crystal  space group  case  theory  result
SrNi2TeO6  R3  neutral vacancy on the Ni sublattice (site 2 of 2), 40-site supercell  DFT-HSE06  calculated maximum bandgap in the neighbourhood of the Fermi energy 2.220 eV; calculated energy gap between occupied and unoccupied states 0.412 eV; total spin magnetic moment of the cell 0.000 μ_B; largest atomic spin magnetic moment 1.707 μ_B
MgB2C2  Pnnm  neutral C interstitial, 60-site supercell  DFT-HSE06  calculated maximum bandgap in the neighbourhood of the Fermi energy 0.795 eV; calculated energy gap between occupied and unoccupied states 0.544 eV; total spin magnetic moment of the cell 2 μ_B; largest atomic spin magnetic moment 0.241 μ_B
rubidium lithium titanium chloride (Rb2LiTiCl6)  P-3m1  -  BEEF-vdW  calculated maximum bandgap in the neighbourhood of the Fermi energy 2.405 eV; calculated energy gap between occupied and unoccupied states 0.162 eV
hexagonal YGaO3  P63cm  -  r2SCAN0  calculated maximum bandgap in the neighbourhood of the Fermi energy 5.852 eV; calculated energy gap between occupied and unoccupied states 5.852 eV
RuP3  P-1  Sn substituting for P (site 4 of 6), 1 in 36  DFT-PBEsol  calculated maximum bandgap in the neighbourhood of the Fermi energy 0.823 eV; calculated energy gap between occupied and unoccupied states 0.000 eV
HfSn3S6Se2  P3m1  neutral S on the Sn site (site 3 of 3), 36-site supercell  HSE06+D3(BJ)  calculated maximum bandgap in the neighbourhood of the Fermi energy 1.167 eV; calculated energy gap between occupied and unoccupied states 1.167 eV
NaHSe  Ama2  -  M08-SO  calculated maximum bandgap in the neighbourhood of the Fermi energy 5.181 eV; calculated energy gap between occupied and unoccupied states 5.181 eV
gold niobium sulfide (AuNbS3)  P21/m  -  HSE06+D3(BJ)  calculated maximum bandgap in the neighbourhood of the Fermi energy 0.474 eV; calculated energy gap between occupied and unoccupied states 0.474 eV